First-principles data

monoclinic Ag2HgSnSSe3 (Cm) by MS1 -> calculated energy separation between the highest filled and lowest empty states 0.016 eV
CdHg7Te8 (Cm) by HSE06 -> calculated energy separation between the highest filled and lowest empty states 0.000 eV
Ge3Si (P3), neutral Si vacancy (site 1 of 3), 72-atom cell by GFN1-xTB (tight binding) -> calculated energy separation between the highest filled and lowest empty states 0.000 eV
stannite Cu2CdGeSe4 (I-42m), Ga substituting for Cu, 1 in 8 by r2SCAN -> calculated energy separation between the highest filled and lowest empty states 0.000 eV
tetragonal Rb5CoTeO2 (P4/mmm) by HSE06 -> calculated energy separation between the highest filled and lowest empty states 1.903 eV, maximum spin magnetic moment on a single atom 1.859 μB
monoclinic In3Ga2AlAs6 (Pm), neutral Ga_{i} center, 24-site supercell by rMS-RPBEl -> calculated energy separation between the highest filled and lowest empty states 0.000 eV
triclinic BaRh2F12 (P-1), neutral V_{F} center (site 1 of 6), 30-site supercell by r2SCAN+D3(BJ) -> calculated energy separation between the highest filled and lowest empty states 0.150 eV
monoclinic YTiSi2O7 (C2) by HSE06 -> calculated energy separation between the highest filled and lowest empty states 3.270 eV, maximum spin magnetic moment on a single atom 0.774 μB
ZrPdSi (Pnma), Zn substituting for Si, 25% Zn by AM05 -> calculated energy separation between the highest filled and lowest empty states 0.000 eV
monoclinic ordered Sn0.5Ge0.5Sb2Te4 (Pm) by LDA -> calculated energy separation between the highest filled and lowest empty states 0.148 eV
tetragonal HgGeSb2 (I-42d), B_{Ge} center, with 12.5% boron by BEEF-vdW -> calculated energy separation between the highest filled and lowest empty states 0.000 eV
AgF (P63/mmc), Hg substituting for Ag, 1 in 18 by r2SCAN -> calculated energy separation between the highest filled and lowest empty states 0.000 eV
orthorhombic Ba2TiSnO6 (Amm2), neutral Ba_{i} center, 30-site supercell by HSE06 -> calculated energy separation between the highest filled and lowest empty states 1.264 eV
MgHfIr2 (P4/mmm) by LDA -> calculated energy separation between the highest filled and lowest empty states 0.000 eV
orthorhombic InGa6As7 (Imm2) by LDA -> calculated energy separation between the highest filled and lowest empty states 0.047 eV
rhombohedral Cd3Zn4Te7 (R3m), Ga_{Zn} center (site 4 of 4), with 25% gallium by PBEsol -> calculated energy separation between the highest filled and lowest empty states 0.000 eV
WO2Cl2, S substituting for Cl in a sheet, 25% S by HSE06 -> calculated energy separation between the highest filled and lowest empty states 1.315 eV, total spin moment per cell 1 μB, maximum spin magnetic moment on a single atom 0.647 μB
rhombohedral ordered In0.875Ga0.125P0.5As0.5 (R3m) by PBEsol -> calculated energy separation between the highest filled and lowest empty states 0.000 eV
monoclinic CdAt3 (C2), neutral V_{At} center (site 1 of 4), 32-site supercell by HSE06 -> calculated energy separation between the highest filled and lowest empty states 0.966 eV, total spin moment per cell 1 μB, maximum spin magnetic moment on a single atom 0.104 μB
monoclinic ordered W0.5Mo0.5S2 (Cm), Bi_{Mo} center (site 1 of 2), site fraction 1/6 by HSE06+D3(BJ) (remark: doubtful: the moment doesn't fit the electron count, so bands are partly filled on this k-mesh) -> calculated energy separation between the highest filled and lowest empty states 0.000 eV, total spin moment per cell 0.555 μB, maximum spin magnetic moment on a single atom 0.241 μB
ilmenite-type CuVO3 (R-3), Y_{V} center, site fraction 1/8 by HSE06 -> calculated energy separation between the highest filled and lowest empty states 0.239 eV, total spin moment per cell 2 μB, maximum spin magnetic moment on a single atom 0.643 μB
orthorhombic ZrPtSi (Pnma), As_{Si} center, site fraction 1/8 by HSE06 -> calculated energy separation between the highest filled and lowest empty states 0.000 eV
trigonal SnGe5Se5Te (P3m1), neutral V_{Te} center, 48-site supercell by PBEsol -> calculated energy separation between the highest filled and lowest empty states 0.132 eV
orthorhombic PtSiSb (Pbca), neutral Pt_{Sb} center, 24-site supercell by LDA -> calculated energy separation between the highest filled and lowest empty states 0.000 eV
ScInAl6N8 (C2/m), P substituting for N (site 3 of 4), 12.5% P by HSE06 (remark: doubtful: the step to a band edge, which was taken from another method's bands, may not hold here) -> calculated energy separation between the highest filled and lowest empty states 0.000 eV
Zr4CoAg (P4/mcc) by optB88-vdW -> calculated energy separation between the highest filled and lowest empty states 0.000 eV
Ga3AlP3Sb (R3m), neutral P-on-Ga antisite (next to 4 P), 32-atom cell by HSE06 -> calculated energy separation between the highest filled and lowest empty states 0.000 eV
monoclinic In4Ga3Sb7 (Cm), Ge_{In} center (site 1 of 4), site fraction 1/12 by HSE06 -> calculated energy separation between the highest filled and lowest empty states 0.000 eV
triclinic Rb5Co2O4 (P-1), Ir_{Co} center (3-fold site), site fraction 1/8 by r2SCAN0 -> calculated energy separation between the highest filled and lowest empty states 3.245 eV, total spin moment per cell 18 μB, maximum spin magnetic moment on a single atom 2.528 μB
tetragonal BaAlSiF (P4/nmm), neutral V_{F} center, 32-site supercell by r2SCAN+rVV10 -> calculated energy separation between the highest filled and lowest empty states 0.000 eV
triclinic ZrSnS2Se2 (P-1), Bi_{Sn} center, site fraction 1/4 by r2SCAN+D3(BJ) -> calculated energy separation between the highest filled and lowest empty states 0.000 eV
monoclinic K2CoF2Br2 (C2/m) by PBEsol -> calculated energy separation between the highest filled and lowest empty states 0.000 eV